Computed values

compound, case, method, remark, "core-level C 1s binding-energy shift (relative to C bonded to 2 H, C and S in gaseous EtSH) [eV]", "initial-state part of the C 1s shift (relative to C bonded to 2 H, C and S in gaseous EtSH) [eV]", "final-state (screening) part of the C 1s shift (relative to C bonded to 2 H, C and S in gaseous EtSH) [eV]"
a-SiO₂ (4.1 OH/nm²), "C atom (in a molecule with no bond to the surface; bonded to 2 H, C and S) of intact adsorbed EtSH, adsorbate coverage of 0.69 per nm²", r²SCAN ΔSCF on r²SCAN+rVV10 geometries, "not checked against measurements; one small patch, and a learned potential made the glass; the surface is metastable, as it has a lower form", -0.47, 0.37, -0.84